Q: What does vdW-DF-C09 give for Al2Na2Po3Te (space group Fmm2, No. 42)?
A: The energy of mixing from NaAlPo2 and NaAlTe2 in the I4/mcm structure is 2.498 meV/atom.

Q: What does vdW-DF-C09 give for AlNaPoTe (space group Ima2, No. 46)?
A: The energy of mixing from NaAlPo2 and NaAlTe2 in the I4/mcm structure is 3.488 meV/atom.